Computed values

We ran ωB97M-V/SMD//B3LYP-D4 on water-induced Si–O bond scission of Si(OH)3-OH in aqueous medium (in neat water with 4 additional explicit waters, associative route) (remark: this method missed its lab check) and found that its relative electronic energy of the product complex (separated reactants set to zero) is -49.8 kJ mol⁻¹.

When silicon–carbon bond cleavage by HF under aqueous conditions for SiC or SiCO modeled as the cluster SiF3-CH(SiH3)2 (associative attack at 1 molar etchant, with 3 more water molecules included explicitly) is calculated with ωB97M-V/SMD//B3LYP-D4 (remark: this method missed its lab check), the relative electronic energy of the product complex (separated reactants set to zero) is -115.0 kJ mol⁻¹.

We ran ωB97M-V/SMD//B3LYP-D4 on the breaking of the Ta-O bond in a cluster model of Ta2O5, TaO(OH)2-OTaO(OH)2, on reaction with HF2⁻ in the aqueous phase (plus 2 explicit H2O, etchant conc. 1 M, route beginning with attachment of the incoming group to the metal) (remark: this method missed its lab check; includes the metal's uptake of water; the metal may hold too few waters; forms with a further bridge, which can be much lower, were left out) and found that its relative electronic energy of the product complex (separated reactants set to zero) is -177.9 kJ mol⁻¹.

We ran ωB97M-V/SMD//B3LYP-D4 on hydrolytic Si–Si scission of SiF3-Si(GeH3)3, a cluster model for SiGe, in water (in neat water with 3 additional explicit waters, associative route) (remark: this method missed its lab check) and found that its relative electronic energy of the product complex (separated reactants set to zero) is -127.6 kJ mol⁻¹.